DFT results

transition-state theory on r2SCAN+rVV10 gives the reaction O-H* + HfCpCl3 → O-HfCl3* + CpH (HfCpCl3 = trichloro(cyclopentadienyl)hafnium) on disordered RuO2 layer on Ru(0001), with 3.8 OH per nm² (a model of ruthenium's native oxide) (1.57 nm² cell, gas at 10 Pa) (remark: this method missed its lab check on sticking probabilities; a structure isn't fully relaxed; one patch of a glass that a learned potential made) a log10 k$_{r}$ (reverse reaction, k$_{r}$ in s⁻¹) at 250 °C of 8.4 and a log10 of the reactive sticking probability at 250 °C of 0.0.